crystal; symmetry; case; theory; remark; principal component of the ¹⁹⁷Au HFC tensor with the smallest absolute value [MHz]; A(¹⁹⁷Au) principal value (second largest in magnitude) [MHz]; ¹⁹⁷Au principal hyperfine coupling constant of largest magnitude [MHz]; core-polarization contribution to the isotropic ¹⁹⁷Au hyperfine coupling [MHz]
MgO; Fm-3m; Au_Mg, charge +2, spin 1/2, about D4h symmetry, nucleus: Au with 6 O at 2.02 to 2.21 Å, part of the defect and with the most spin; HSE06; "transition-metal guests' couplings missed their lab check; the orbital term is left out, and may be large"; -38.5; -90.5; -90.5; -71.9